Simulation summary

ordered CdS₀.₇₅Se₀.₂₅ [No. 156] by GGA-PBEsol → unit-cell parameter a 4.161 Å, unit-cell edge length c 13.57 Å
MgPb [No. 123] by GGA-PBE → density of states within about 0.2 eV of the Fermi energy 0.449 states/eV per atom, Fermi-surface average of v_F 11.99 10⁵ m/s
wolframite-type InVO4 [P2/c], (010) surface, 17.2 Å film by GGA-PBE → average nearest-neighbour interatomic distance 1.831 Å, geometric slab thickness excluding atomic radii 15.87 Å, shortest interatomic distance 1.715 Å
CuGaSSe [P3m1], As substituting for S, 25% As by PBE+D3(BJ) → density of states within about 0.4 eV of the Fermi energy 0.193 states/eV per atom
Ga₃AlN₃As [No. 156], substitutional carbon impurity at the nitrogen site (C_N) (site 3 of 3), 1 in 12 by SevenNet-l3i5 (machine-learned potential) → ΔE_sub 1.11 eV
TaNbS2Se2 [C2/m], sheet, 1 layer by GGA-PBE (remark: doubtful: it includes the strain energy of another functional's geometry) → formation energy per atom -0.95 eV/atom
AuCd, (11-20) film, about 8 Å thick by GGA-PBE → electron work function 4.32 eV
Hf₃SSe₅ [No. 8], sheet, 1 layer by PET-OMAD-S+D3(BJ) (machine-learned potential) → formation energy per atom -1.21 eV/atom